Computed values

r2SCAN predicts that SrTiN₂ (P4/nmm) has a shear modulus of 56 GPa and a Young's modulus of 148 GPa.
r2SCAN gives YbScAs₂ (R3̄m) a calculated VBM–CBM gap of 0.0 eV.
HSE06 predicts that HfZrO₄ (P2₁) has a calculated smallest direct gap of 5.41 eV.
r2SCAN+U gives K₁₃Fe₄O₁₇ (I4) a formation energy from the elements of -1.5 eV per atom.
r2SCAN, harmonic gives RbKNb₂O₆ (Cm) a frequency of the lowest-lying optic mode at the Brillouin-zone centre (r²SCAN, imaginary taken as negative) of 127 1/cm, an ω_max(Γ) (r2SCAN, no LO-TO splitting) of 872 1/cm, a r2SCAN minimum phonon frequency ω_min over cell-doubling modes (< 0 if imaginary) of 80 1/cm, a max. imag. phonon freq. (r2SCAN, listed as negative, 0 if none) of 0 1/cm, a highest r2SCAN phonon frequency of 883 1/cm and an average phonon frequency (r2SCAN) of 328 1/cm.
r2SCAN+rVV10 predicts that Li₄CaS₃ (P4̄3m) has a net magnetization of 0.0 μB per atom.
PBE gives CaZn (Cmcm) a density ρ of 3.29 g cm⁻³, a formation energy with respect to competing phases of -5 meV per atom, an atomization energy per atom of 1.76 eV per atom and a density of states at the Fermi level of 0.84 per eV per atom. Measurements on it find a density of 3.23 g/cm³ (CrB type, X-ray density, X-ray diffraction).
r2SCAN predicts that RhPdPtSi (C2/m) (no spin) has a bulk modulus B of 213 GPa.
r2SCAN+rVV10 gives RbLuOF₂ (P4/mmm) an atomic volume of 16 Å3/atom.
r2SCAN predicts that SrGd₂Al₂O₇ (I4/mmm) has an atomic volume of 11 Å3/atom.
r2SCAN+U predicts that HgCoF₅ (C2/c) has a ΔE for F₂ release of 2.87 eV per molecule and a mass of F₂ liberated in step 1 per unit mass of starting material of 5.4 %.
vdW-DF3-opt2 predicts that LuBiSe3 (C2/m) has an atomic volume of 28 Å3/atom.